Simulation summary

LDA predicts that monoclinic In$_5$Al$_3$P$_2$As$_6$ in Cm has a computed widest gap near the Fermi level of 0.311 eV and a computed gap between filled and empty levels of 0.311 eV.
HSE06 gives a Re-on-Ru substitution in rhombohedral Na$_4$RuH$_6$ in R-3c (1 in 4) (remark: doubtful) a computed widest gap near the Fermi level of 1.562 eV.
r2SCAN gives a P-on-N substitution in trigonal Th$_2$NAsO in P3m1 (1 in 6) a computed widest gap near the Fermi level of 1.326 eV and a computed gap between filled and empty levels of 1.326 eV.
HSE06 predicts that RbSiH3 in P21/m has a computed widest gap near the Fermi level of 2.815 eV and a computed gap between filled and empty levels of 2.815 eV.
r2SCAN gives a S-on-P substitution (site 2 of 5) in monoclinic In$_4$Ga$_2$P$_5$As in Cm (1 in 15) a computed widest gap near the Fermi level of 1.020 eV and a computed gap between filled and empty levels of 0.000 eV.
HSE06 predicts that monoclinic calcium fluorotitanate in C2/m has a computed widest gap near the Fermi level of 7.065 eV and a computed gap between filled and empty levels of 7.065 eV.
HSE06 predicts that monoclinic Ga$_3$Al$_5$As$_7$Sb in Cm has a computed widest gap near the Fermi level of 1.635 eV and a computed gap between filled and empty levels of 1.635 eV.
r2SCANh gives CdHg5Te6 in P1 a computed widest gap near the Fermi level of 0.252 eV and a computed gap between filled and empty levels of 0.252 eV.
PBE0 gives an Ag-on-Sr substitution in orthorhombic perovskite strontium zirconium trioxide in Pnma (1 in 8) a computed widest gap near the Fermi level of 3.817 eV, a computed gap between filled and empty levels of 2.170 eV, a net spin moment of the cell of 1 μB and a largest spin moment on one atom of 0.380 μB.
HSE06 predicts that a neutral Se-on-S antisite (site 2 of 5) in HgZn6S5Se2 in R3m (42-atom cell) has a computed widest gap near the Fermi level of 1.235 eV and a computed gap between filled and empty levels of 1.235 eV.
DD-r2SCANH predicts that rhombohedral In$_2$GaAl$_3$N$_6$ in R3 has a computed widest gap near the Fermi level of 3.273 eV and a computed gap between filled and empty levels of 3.273 eV.
r2SCAN+D3(BJ)-ATM predicts that an O-on-S substitution in a sheet of Mo$_2$SSe$_2$Te (1 in 6) has a computed widest gap near the Fermi level of 1.448 eV and a computed gap between filled and empty levels of 1.448 eV.